Crystal; Symmetry; Functional; Atomic volume [A^3/atom]
Pb3SeTe2; P-3m1; PET-OMat-S (machine-learned potential); 33.5
Ga3AlBi4; R3m; PET-OMAD-S (machine-learned potential); 31.8